r²SCAN predicts that HfMo2 in #194 has a density of 11.41 g/cm³, an energy above competing phases of 24 meV/atom, a cohesive energy of 6.02 eV/atom and a states at Fermi level of 0.52 per eV per atom. In the lab, HfMo2 (phase not stated) shows a density of 11.5 g/cm³ (approximate).
r²SCAN predicts that NaGeTaO5 in #15 has a density of 5.77 g/cm³, an energy above competing phases of -10 meV/atom and a cohesive energy of 5.89 eV/atom.